Simulation summary

formula & symmetry & case & theory & remark & result & experimental value \\
\hline
YCo3B2 & P6/mmm & neutral Y vacancy, 36-atom cell, from the pure elements & AM05 & doubtful: it includes the strain energy of another functional's geometry & energy of formation 4.7 eV & - \\
B2Ru2Th & Fddd & (001) slab, 10.0 Å thin film & DFT-r2SCAN & - & work function Φ 3.2 eV & - \\
spinel Cr2FeO4 & - & - & DFT-PBEsol & - & maximum site-projected spin moment 3.014 μ_B & - \\
NbSe2 & P63/mmc & neutral Se vacancy (site 1 of 2), 36-atom cell & PBE+D3(BJ) & - & near-Fermi-level density of states (DOS, window half-width ≈ 0.4 eV) 0.598 states/eV per atom & - \\
Al2CS & R3m & (11-20) slab, 6.9 Å thin film & DFT (LDA) & - & computed lowest direct band-gap energy E_dir 1.070 eV & - \\
Hf2O8TiZr & Pm & point defect Nb(Hf) (site 1 of 2), 1/4 substitution & DFT-PBEsol & doubtful & net spin magnetization integrated over the cell 1 μ_B; maximum site-projected spin moment 0.342 μ_B & - \\
LuNbSe6 & Pm & sheet, 1 layer & WC & doubtful & near-Fermi-level density of states (DOS, window half-width ≈ 0.2 eV) 0.222 states/eV per atom & - \\
W7Mo & P-4m2 & Zr substituting for W (site 2 of 3), 7.14% Zr & DFT-PBEsol & - & near-Fermi-level density of states (DOS, window half-width ≈ 0.4 eV) 0.512 states/eV per atom & - \\
HgPSe3 & C2/c & - & r2SCAN+rVV10 & doubtful: it includes the strain energy of another functional's geometry & enthalpy of formation -0.2 eV per atom & - \\
Ga2TeSe & - & sheet & DFT-PBE & doubtful & E_vac − E_CBM 4.3 eV & - \\
α-PbO2-type O2Sn & - & (100) slab, 9.5 Å thin film & DFT-PBEsol & - & E_vac − E_CBM 6.8 eV & O2Sn (P42/mnm): electron affinity = 4.8 eV \\
Cu2S4SnZn & I-4 & point defect V(Sn)^0, supercell size: 32 atoms, reference: pure elements & PET-MAD-S 1.6 (machine-learned potential) & - & energy of formation 3.5 eV & - \\